At the N12 level, a substitutional Ru impurity at the Fe site (RuFe) (next to 4 B, 5 Co and 6 Fe) in Fe<sub>5</sub>Co<sub>3</sub>B<sub>4</sub> [Amm2] (substituted fraction x = 1/15) shows an electronic DOS in a window of about ±0.4 eV centered on the Fermi energy of 0.922 states/eV per atom, a spin polarization near E<sub>F</sub> of -26.93 %, a net spin magnetisation per cell of 31.9 μ_B and a largest local magnetic moment (spin contribution) of 1.894 μ_B.
At the DFT (PBEsol) level, Hf substituting for Ti in Ti3Ni4 [R-3] (1 in 12) shows an electronic DOS in a window of about ±0.4 eV centered on the Fermi energy of 0.850 states/eV per atom.
According to r2SCAN+D3(BJ)-ATM, a neutral Ti self-interstitial (Ti<sub>i</sub>) in Ti<sub>3</sub>Ag<sub>3</sub>S<sub>8</sub> [R-3m] (supercell size: 28 atoms) (remark: doubtful: the cells may differ in a second way, such as a distortion that only some of them made, so their differences needn't come from the stated change) has an electronic DOS in a window of about ±0.4 eV centered on the Fermi energy of 0.428 states/eV per atom.
At the BEEF-vdW level, Y3ZnAl2 [P4/mmm] shows an electronic DOS in a window of about ±0.4 eV centered on the Fermi energy of 0.594 states/eV per atom.
According to TPSS, Ir<sub>3</sub>PtAl<sub>4</sub> [P4/mmm] has an electronic DOS in a window of about ±0.4 eV centered on the Fermi energy of 0.199 states/eV per atom.
At the MS-B86bl level, Ti2PSb [P63/mmc] shows an electronic DOS in a window of about ±0.4 eV centered on the Fermi energy of 0.439 states/eV per atom.
At the r2SCAN+rVV10 level, a substitutional Nb impurity at the Mo site (Nb<sub>Mo</sub>) (site 2 of 2) in VMo<sub>2</sub>TaS<sub>8</sub> [Pmm2] (substituted fraction x = 1/4) shows an electronic DOS in a window of about ±0.4 eV centered on the Fermi energy of 0.505 states/eV per atom.
According to DFT (PBEsol), a substitutional Zn impurity at the Ni site (ZnNi) in YNiIn<sub>2</sub> [Cmcm] (substituted fraction x = 1/8) has an electronic DOS in a window of about ±0.4 eV centered on the Fermi energy of 0.425 states/eV per atom.